Simulation summary

Within rev-vdW-DF2, a freestanding sheet of molybdenum(IV) telluride (bilayer, parallel stacking, Te over Te) is found to have a binding energy per unit area between the two layers of 0.208 J/m². Within SevenNet-l3i5 (machine-learned potential), NaAgAu2O2 (space group Cmme) ((2,2) superlattice) (remark: doubtful: it relaxed to a cell whose proportions differ from the given one's by over 8%) is found to have a ΔEf of -0.42 eV/atom.